Calculated properties

the Si vacancy on Si-terminated MnP-type IrSi(011), ideal cut, lowest-energy termination by r2SCAN + transition-state theory with r2SCAN vibrations (remark: this method missed its lab check on pure metals' adatoms; the perfect crystal would probably distort at 0 K; a lower path may exist; the crystal distorts easily, so it may depend on the cell; may not be converged with the cell's size) => log10 of the surface mass-transport diffusivity δD in cm³/s at 100 °C (along [100], stoichiometric crystal) -58.6, log10 of the surface mass-transport diffusivity δD in cm³/s at 300 °C (along [100], stoichiometric crystal) -40.9, log10 of the surface mass-transport diffusivity δD in cm³/s at 400 °C (along [100], stoichiometric crystal) -36.0